Simulation summary

We ran RPBE//rev-vdW-DF2 on adsorbed Zn atom on Zn-precovered Ru(0001), precoverage 15.7 × 10¹⁴ cm⁻² (1.59 nm² surface supercell) (remark: the same calculation in rev-vdW-DF2 missed its lab check on clean surfaces) and found that its adsorption energy E$_{ads}$ (negative = bound) is -0.16 eV.